Simulation summary

- AlZr₃ [I4/mmm]: DFT (r2SCAN) minimum Zr–Al interatomic distance 3.04 Å, Zr–Zr nearest-neighbor distance 3.04 Å
- Sr₂BaGe [Cmcm]: DFT (r2SCAN) minimum Sr–Ge interatomic distance 3.30 Å, minimum Ba–Ge interatomic distance 3.51 Å
- C₁₇H₂₀N₂ [P2₁]: r²SCAN+rVV10 minimum C–H interatomic distance 1.08 Å, minimum C–N interatomic distance 1.28 Å, C–C nearest-neighbor distance 1.38 Å
- PbPt₂Ce₂ [P4/mbm]: DFT (r2SCAN) Pt–Pt nearest-neighbor distance 2.84 Å, minimum Ce–Pt interatomic distance 2.94 Å, minimum Pt–Pb interatomic distance 3.15 Å
- elpasolite-type GaNaK₂F₆: DFT (r2SCAN) minimum Ga–F interatomic distance 1.89 Å, minimum Na–F interatomic distance 2.21 Å, minimum K–F interatomic distance 2.91 Å
- Mn₂CoSiO₄ [Cm]: r²SCAN+U minimum Si–O interatomic distance 1.63 Å, minimum Mn–O interatomic distance 2.10 Å, minimum Co–O interatomic distance 2.14 Å
- InScMnTe₃ [Pnma]: r²SCAN+rVV10 minimum Mn–Te interatomic distance 2.70 Å, minimum Sc–Te interatomic distance 2.86 Å, minimum In–Te interatomic distance 3.22 Å
- C₁₆H₁₂HgN₆O₄ [P-1]: r²SCAN+rVV10 minimum C–H interatomic distance 1.08 Å, minimum O–N interatomic distance 1.24 Å, minimum C–N interatomic distance 1.31 Å, minimum Hg–N interatomic distance 2.38 Å